Calculated properties

| compound | case | functional | remark | net charge on O from ground-state IAO population analysis [e] |
|---|---|---|---|---|
| SiO2 on Si(110) | O atom (bonded to 2 Si at 1.61 to 1.64 Å with an angle of 137°; 2.6 Å from the defect's centre; 5.4 Å into the amorphous SiO2 from the interface) at an O vacancy (charge 0; 4.7 Å into the amorphous SiO2 from the interface) in a stack | HSE | one small model of the interface | -0.92 |